First-principles data

compound  symmetry  case  method  remark  magnetization M [Bohr magnetons per atom]
Sr$_{3}$MgFe$_{2}$O$_{9}$  P$\bar{3}$m1  -  LAK  -  0.00
KCrOsO$_{6}$  P312  -  DFT (PBEsol)  doubtful: two programs disagree under PBEsol  0.15
CrAl$_{3}$  I4/mmm  +2% uniaxial strain along [001], other dimensions held  HSE06 hybrid DFT  not the ground state  0.68
Mn$_{2}$CoS$_{2}$O$_{4}$  Cm  +1.6% uniaxial strain along [010], other dimensions held  rev-vdW-DF2  -  0.57
Zn$_{2}$CrS$_{4}$  Fmm2  -  BEEF-vdW  -  0.29
FeIr$_{2}$Zn  P4/mmm  +1% biaxial strain in the (001) plane  TPSS  -  0.00
Rh5Co  P-3m1  -  HSE06 hybrid DFT  -  0.58
Ni$_{4}$B  R$\bar{3}$m  -  WC  -  0.13
NbMn$_{2}$Ga  Fm$\bar{3}$m  spins ferromagnetic  DFT (PBEsol)  -  0.50
La2VNiO6  R-3  -  DFT (PBEsol)  not the ground state  0.24
CsCuIrCl$_{6}$  P312  -  DFT-LDA  -  0.11
U$_{2}$Ni$_{2}$In  P4/mbm  -  DFT (PBEsol)  -  0.45